First-principles data

At the r2SCAN+U level, TaVO4 (I41md) shows a density of 7.36 g/cm³. According to r2SCAN+rVV10, CsDyCdTe3 (Cmcm, #63) has a volume of 36.8 Å³ per atom. At the r2SCAN level, BaNi3P8 (Cmcm, #63) shows a formation energy of -0.48 eV per atom. According to phonons alone in r2SCAN, at 300 K, Ni2GaAl (Fm-3m) (spin-orbit: if heavy) has a phonon-limited resistivity at 300 K in r2SCAN, with any correction for spin-orbit coupling of 7.22 μΩ cm and a mean free path of electrons at 300 K in r2SCAN, with any correction for spin-orbit coupling of 13.8 nm. According to r2SCAN+rVV10, the Rb2LiSbF6 (111) surface (Fm-3m, #225) has a surface energy of 0.30 J/m². At the Ziman's formula (on r2SCAN's electron-phonon coupling, with PBEsol's spin-orbit correction) level, TaMo3 (P4/nmm) (spin-orbit: if heavy) shows a rise of the phonon-limited resistivity with temperature at 300 K in r2SCAN, with any correction for spin-orbit coupling of 0.379 % per K. At the r2SCAN level, CaWN2 (R3m, #160) shows a magnetic moment of 0.00 μB per atom. At the r2SCAN+rVV10 level, the (11-20) surface of NbMo2Tc3 (P-3m1) shows a work function of 4.64 eV. At the PBEsol level, Li12Al3Si4 (I-43d, #220) shows a magnetic moment of 0.00 μB per atom. At the r2SCAN level, Fe3Co2Sn (P-3m1, #164) shows a density of 8.74 g/cm³, an energy above competing phases of 133 meV/atom, a cohesive energy of 4.46 eV/atom and a states at Fermi level of 0.40 per eV per atom. At the r2SCAN level, NaGaTe2 (Pna2_1, #33) shows an electronic permittivity of 6.00, a lowest optical vibration at Γ of 30 cm⁻¹, a highest vibration at Γ, with the longitudinal shift of 238 cm⁻¹ and a mean frequency of the polar vibrations of 136 cm⁻¹. According to r2SCAN, spinel magnesium cobaltite (temperature: 300, grain: 1000) has a lattice thermal conductivity in its best direction at 300 K by the Boltzmann equation in r2SCAN of 64.30 W/(m K), a mean lattice thermal conductivity with one isotope of each element at 300 K by the Boltzmann equation in r2SCAN of 65.06 W/(m K), a share of the heat-carrying phonons' scattering that is by four-phonon collisions at 300 K by the Boltzmann equation in r2SCAN of 1.9 %, a free path beyond which half of the heat is carried at 300 K by the Boltzmann equation in r2SCAN of 199.1 nm, a lattice thermal conductivity along a at 300 K by the Boltzmann equation in r2SCAN of 64.30 W/(m K) and a lattice thermal conductivity along b at 300 K by the Boltzmann equation in r2SCAN of 64.30 W/(m K). According to r2SCAN+U, LaTiRuO6 (P6_322, #182) has a mean linear thermal expansion at 300 K in the full quasi-harmonic approximation by r2SCAN+U of 4.6 10⁻⁶/K, a share of the positive part of the expansion at 300 K that modes with a negative Grüneisen parameter cancel, by r2SCAN+U of 8 % and a ratio of the lattice thermal conductivity to the linear expansion at 300 K in r2SCAN+U of 1.27 MW/m. At the Meep, on r2SCAN+rVV10 with the gap of HSE06 level, BaBi2O4 (C2/m, #12) (gap: HSE06) shows a mask's difference in best focus between two pitches of 9.9 nm and a contrast of the mask's dense lines of 100 %. At the r2SCANh level, CaCu3O4 (Pm-3n, #223) shows a calculated band gap of 1.63 eV. According to HSE06, B2Te2O9 (Pnnn, #48) has a calculated least direct gap of 3.80 eV, a density of 3.77 g/cm³ and an energy above competing phases of 20 meV/atom. According to r2SCAN, AgZn3 (Pmmn) has a shear modulus of 44 GPa and a Young's modulus of 116 GPa. According to r2SCAN, MgHfZr (I4mm) has a root-mean-square Fermi velocity of 3.90 10⁵ m/s, a plasma frequency along a of 3.46 eV, a plasma frequency along b of 3.46 eV and a plasma frequency along c of 2.33 eV. At the r2SCAN+U level, MnPdPt2O6 (P1, #1) shows a largest atomic moment of 3.99 μB and a magnetisation of 0.49 T. According to r2SCAN+rVV10, TlLaHg6Ti8O24 (Pm-3, #200) (remark: with spin-orbit coupling) has an energy above competing phases of 44 meV/atom. At the r2SCAN+rVV10 level, Ag2ZnGa (Pmm2, #25) shows a spin polarisation of the current, negative for the minority spin of 0.00 %, a root-mean-square Fermi velocity of 12.48 10⁵ m/s, a lowest plasma frequency of any direction of 7.60 eV, a resistivity times mean free path of 10.2 10⁻¹⁶ Ω m², a resistivity times mean free path, along the best axis of 9.5 10⁻¹⁶ Ω m² and a resistivity times mean free path, along the worst axis of 11.0 10⁻¹⁶ Ω m². At the r2SCANh, of the electrons alone, at long wavelengths level, ZnTa2O6 (P42/mnm) shows a birefringence of 0.080 and a refractive index of 2.189. At the r2SCAN+rVV10 level, HgAsO2 (P2_1/c, #14) shows a bulk modulus of 37 GPa. According to r2SCAN, Ca4Mn4Sn3Sb (P4mm, #99) has a shear modulus of 32 GPa and a Young's modulus of 79 GPa. According to r2SCAN+rVV10, ZnIn2Mo3N6 (R3m) has a ratio of the second-greatest to the greatest of the three principal plasma energies of 1, a share of sunlight that a flat surface absorbs of 59 %, a transmittance of daylight through a film 10 nm thick of 34 %, a plasmonic quality −ε1/ε2 at 633 nm of 0.00, a reflectance at 633 nm of 35 % and a contrast of the reflectance between polarisations at 633 nm of 17 points. According to at 0 K, r2SCAN, NaBaTiTaO6 (R3m, #160) has a largest clamped Pockels coefficient r of 63.30 pm/V, a largest clamped n³r of 715.6 pm/V and a largest clamped n³r over the permittivity along the field of 9.37 pm/V. According to HSE06, tritin tetroxide (P4_2/mbc, #135) has a calculated least direct gap of 2.44 eV. At the r2SCAN+rVV10 level, Mg3Si(BO3)2(CO3)2 (R-3, #148) shows a calculated band gap of 5.62 eV. According to r2SCAN+U, Mg10Ni9O21 (P-3c1, #165) has a calculated least direct gap of 1.52 eV. According to Boltzmann equation in PET-MAD, on a structure that the potential relaxed and DFT didn't, BeZnAl2As2Te2 (R3m, #160) (temperature: 300) has a share of the lattice thermal conductivity that is tunnelling between modes at 300 K by the Boltzmann equation in a learned potential of 0.29 %, a share of the heat-carrying phonons' scattering that is by four-phonon collisions at 300 K by the Boltzmann equation in a learned potential of 12.2 %, a free path beyond which half of the heat is carried at 300 K by the Boltzmann equation in a learned potential of 112.0 nm, a lattice thermal conductivity along a at 300 K by the Boltzmann equation in a learned potential of 31.00 W/(m K), a lattice thermal conductivity along b at 300 K by the Boltzmann equation in a learned potential of 31.00 W/(m K) and a lattice thermal conductivity along c at 300 K by the Boltzmann equation in a learned potential of 14.11 W/(m K). According to r2SCAN, Ca2AgAuTi4O12 (P4_2/nmc, #137) has a volume of 11.1 Å³ per atom. At the r2SCAN level, MgZnO2 (P3m1) shows a shear modulus of 46 GPa and a Young's modulus of 125 GPa.